Simulation summary

gas-phase oxidative addition of CH₄ to the rhodium complex Rh(hfac)(CO)₂, yielding RhH(hfac)(CH₃)(CO)₂, hfac: hexafluoroacetylacetonate
functional: ωB97X-D3(BJ)
Rh partial charge in the first reactant (Hirshfeld scheme): 0.25 e
length of the reacting C–H bond in the second reactant: 1.10 Å
Mayer bond order of the reacting C-H bond in the second reactant: 1.00
Hirshfeld charge of the carbon atom in the second reactant: -0.17 e

Rh(C₂H₄)(acac) + HF → RhH(C₂H₄)(acac)F (gas phase, oxidative addition), acac: acetylacetonate
functional: ωB97X-D3(BJ)
Rh partial charge in the first reactant (Hirshfeld scheme): 0.33 e
length of the reacting F–H bond in the second reactant: 0.93 Å
Mayer bond order of the reacting F-H bond in the second reactant: 0.97
Hirshfeld charge of the fluorine atom in the second reactant: -0.22 e